Calculations on InAlSb2 in Pmn21 with HSE06 yield a calculated min. direct gap of 1.093 eV.
Calculations on monoclinic V$_{3}$Zn$_{6}$Al$_{2}$Ga in C2/m (at a pressure of 4 GPa) with AM05 yield a density of states within about 0.4 eV of the Fermi energy of 0.403 states/eV per atom.
With MACE-MPA-0 (machine-learned potential), we obtain for monoclinic CsSnFBr$_{2}$ in P2$_{1}$/m (at a pressure of 3 GPa) a lowest ω$_{opt}$(Γ) (< 0 if imaginary) of 31.94 cm^-1.
With WC+SOC, we obtain for orthorhombic NbRuIrMo in Pmmm a density of states within about 0.2 eV of the Fermi energy of 1.019 states/eV per atom and a ⟨v$_{F}$⟩ of 5.075 10⁵ m/s.
Calculations on AgPdAu6 in I4/mmm with SCAN (remark: doubtful: it includes the strain energy of another functional's geometry) yield an E$_{f}$ of -0.1 eV atom⁻¹.
With MACE-MPA-0 (machine-learned potential), we obtain for orthorhombic TaNi$_{5}$ in Cmmm a lowest ω$_{opt}$(Γ) (< 0 if imaginary) of 129.8 cm^-1.
Calculations on tetragonal La$_{5}$YAu$_{4}$Zn$_{2}$ in I4mm with OFR2 (remark: doubtful: it includes the strain energy of another functional's geometry) yield an E$_{f}$ of -0.6 eV atom⁻¹.
Calculations on hexagonal titanium diboride (-0.75% uniaxial deformation along [11-20]) with WC yield a density of states within about 0.2 eV of the Fermi energy of 0.136 states/eV per atom.
With LAK, we obtain for tetragonal CuRh$_{2}$Zn in I-4m2 (remark: doubtful: it includes the strain energy of another functional's geometry) an E$_{f}$ of -0.1 eV atom⁻¹.
With PBEsol, we obtain for tetragonal PrMn$_{2}$Si$_{2}$ in I4/mmm a density of states within about 0.4 eV of the Fermi energy of 1.637 states/eV per atom, a spin polarization P close to the Fermi level of 53.19 % and a largest atomic spin magnetic moment of 1.687 μB.
With r2SCAN, we obtain for tetragonal Hf$_{3}$SiO$_{8}$ in I-42m a mean electronic dielectric constant ε$_{∞}$ of 4.353, a zero-frequency electronic refractive index (directional average) of 2.086 and a Δn (n$_{e}$ − n$_{o}$) of -0.061.
Calculations on Sn2Si7C in R3m (+1.5% biaxial strain in the (0001) plane) with r2SCAN yield a strain perpendicular to the (0001) plane of -0.586 %.
Calculations on Bi3SbSe6 in Pm with HSE06+D3(BJ) (remark: doubtful: it includes the strain energy of another functional's geometry) yield a formation energy referenced to the R-3m phases of Bi$_{2}$Se$_{3}$ and Sb$_{2}$Se$_{3}$ of 0.618 meV atom⁻¹.
Calculations on Pb3Si2C3 in Fmm2 with r2SCAN yield a density of states within about 0.2 eV of the Fermi energy of 0.570 states/eV per atom.
With PBEsol, we obtain for rhombohedral In$_{4}$GaP$_{2}$Sb$_{3}$ in R3m (+0.8% (0001) biaxial strain) a strain-induced change in total energy of 1.236 meV atom⁻¹ and an avg. in-plane stress (+ = tension) of 0.827 GPa.
Calculations on cubic manganese monogermanide (MnGe) in P2$_{1}$3 with r2SCAN yield a mean atomic volume of 14 Å3/atom.